First-principles data

1. AuCl, two-dimensional structure, biaxially strained in plane by -0.5%: PBE+D3 electron effective mass m* 2.57 m_e
2. ZrPtS4 (P2/m, #10), (100) plane strained biaxially by -1.5%: DFT-LDA (remark: doubtful) electron effective mass m* 0.38 m_e
3. Sc2InAl2N5 (R-3m, #166), sheared by +3% between the [11-20] and [1-100] axes: DFT (PBE) (remark: doubtful) electron effective mass m* 0.40 m_e
4. Sc2Ge2Se5 (P-3m1, #164): DFT-LDA electron effective mass m* 0.23 m_e
5. Zr3Si3N8 (R3, #146), (0001) plane strained biaxially by +1.2%: DFT (PBEsol) electron effective mass m* 0.98 m_e
6. Pb2SbNbO6 (Amm2, #38), (001) plane strained biaxially by +1.6%: DFT (PBE) electron effective mass m* 0.54 m_e
7. Ba2ZrHfO6 (Fm-3m, #225): mBJ electron effective mass m* 0.61 m_e
8. InAl5N6 (P3m1, #156): DFT (PBEsol) electron effective mass m* 0.36 m_e
9. SnGe4Te5 (Cm, #8), (001) plane strained biaxially by -1.2%: DFT (r2SCAN) (remark: doubtful) electron effective mass m* 0.21 m_e
10. B5AlP4As2 (Cm, #8): DFT (PBE) electron effective mass m* 0.31 m_e
11. MgPb2S2Se (Imm2, #44), (100) plane strained biaxially by +0.5%: GLLB-SC electron effective mass m* 0.28 m_e
12. GeCr2SiTe6 (R3, #146): rVV10 electron effective mass m* 0.92 m_e